DFT results

NbMo2N3 (P6322) by LDA (remark: doubtful: it includes the strain energy of another functional's geometry) -> energy of mixing from MoN and NbN in the P63/mmc structure -10.04 meV/atom